{"compound": "bare C54-TiSi2(001)", "system": "surface Ti atom (bonded to 8 Si, and to N of the adsorbate; 0.1 Å above the adsorbate-free surface's top heavy atom) beside intact adsorbed SiMe2(NMe2)2, coverage 0.64 per nm²", "method": "PBEsol ΔSCF on r2SCAN+rVV10 geometries", "remark": "its lab check passed, but had no case like this; the thin slab distorts; the surface is metastable, as it has a lower form; its calibration, in a metal, may not carry over", "Ti 2p3/2 binding energy (referenced to the Fermi level, calibrated to one measured line) [eV]": 454.05}
{"compound": "TiN(111), with a full layer of F in the places of the next N", "system": "surface Ti atom (bonded to 3 N and 3 F; 1.3 Å below the surface's top heavy atom; one of 12 alike)", "method": "r2SCAN ΔSCF on r2SCAN+rVV10 geometries", "remark": "its lab check passed, but had no case like this; an idealized termination; its calibration, in a metal, may not carry over", "Ti 2p3/2 binding energy (referenced to the Fermi level, calibrated to one measured line) [eV]": 454.52}